Computed values

Within r2SCAN+rVV10, AuScSe₂ in No. 166 is found to have a valence-band separation E_v1 − E_v2 of 0.00 eV.

Within r²SCAN, Ba2Ag(PO4)2 in C2/m is found to have a shear modulus G of 24.3 GPa, an E of 64.4 GPa, a Poisson's ratio of 0.33, a density ρ of 4.38 g/cm3, a bulk modulus of elasticity of 61.8 GPa and a universal anisotropy index A^U of 1.3.